First-principles data

[PBEsol on HSE06 geometries] alpha-quartz SiO2 (P3221), B on Si's site next to C on O's site, charge 0, spin 1/2, about C1 symmetry, nucleus: Si with 3 O at 1.62 to 1.63 Å and 1 C at 1.85 Å, 1.85 Å from the atom with the most spin: Voronoi spin population of the atom = 0.038 electrons
[DFT-HSE06] 4H-SiC (P6₃mc), pair made of a Mg-on-Si substitution and a Si vacancy (Mg_{Si}–V_{Si}), 4H polytype, charge +1, spin 3/2, on the quasi-cubic site of Si and the quasi-cubic site of Si, about C1 symmetry, nucleus: Si with 4 C at 1.83 to 1.90 Å, 1.83 Å from the atom with the most spin (remark: a state with opposed spins is lower; the ground state is unsure): Voronoi spin population of the atom = 0.012 electrons, s contribution to the site's PAW-sphere spin magnetisation = -0.004 electrons, net p-electron spin within the atom's projector augmented-wave sphere = -0.008 electrons, N_d↑ − N_d↓ in the atom's PAW sphere = 0.012 electrons